Computed values

HSE12s gives Mg2Sn2GeO8 (C2) a calculated energy band gap of 4.78 eV.

GGA-PBEsol gives Ba4SiCl4 (001) (C2/m, monoclinic) (9.7 Å film) an ionization potential (IP) of 2.72 eV.

rVV10 gives a sheet of Li2ReBr6 (P-31m) (2 layers) (remark: not the ground state) a CBM depth below vacuum of 5.35 eV.

HSE03 gives SnPb4S4Se (010) (Cm, monoclinic) (8.4 Å film) a calculated lowest direct band-gap energy E_dir of 1.760 eV.

HSE06 predicts that Ga6N5P (R3, rhombohedral) has a calculated energy band gap of 2.33 eV.

r²SCAN gives CaAs2 (010) (Pnma, orthorhombic) (9.4 Å film) a specific surface energy of 0.53 J/m^2.

r²SCAN+rVV10 gives wurtzite cadmium(II) telluride (10-10) (7.9 Å film) an ionization potential (IP) of 5.57 eV. In the lab, CdTe (F-43m) shows an ionisation energy of 5.8 eV.

SevenNet-0 (machine-learned potential) predicts that a neutral ytterbium vacancy (VYb) in Bi2YbO4Cl (P4/mmm, tetragonal) (32-atom cell, from the pure elements) has a ΔEf of 10.68 eV.

r²SCAN gives CoRh4V4 (I4/mmm, tetragonal) a calculated energy band gap of 0.00 eV.

r²SCAN predicts that Sn5Ge6C (Cm, monoclinic) has a density of electronic states g(E) within roughly 0.4 eV on either side of the Fermi level of 0.109 states/eV per atom.

GGA-PBEsol predicts that PtTi2Ge2 (P4/mbm, tetragonal) has a density of electronic states g(E) within roughly 0.4 eV on either side of the Fermi level of 0.692 states/eV per atom, a modulus of rigidity (Hill average) of 81.49 GPa, a VRH-averaged elastic modulus E of 209.8 GPa, an elastic stiffness coefficient c11 of 281.9 GPa, an elastic stiffness coefficient c12 of 137.6 GPa and an elastic stiffness coefficient c13 of 116.4 GPa.

GGA-PBEsol predicts that Cu2Ni8Co2WMo3 (I4/mmm, tetragonal) has a density of 10.54 g/cm3, a mean nearest-neighbour (NN) spacing of 2.539 Å, a lattice parameter along the a axis of 5.092 Å, a unit-cell edge length c of 14.42 Å, a mean nearest-neighbour (NN) distance of tungsten for a coordination number of 12 of 2.546 Å and a mean nearest-neighbour (NN) distance of molybdenum for a coordination number of 12 of 2.547 Å.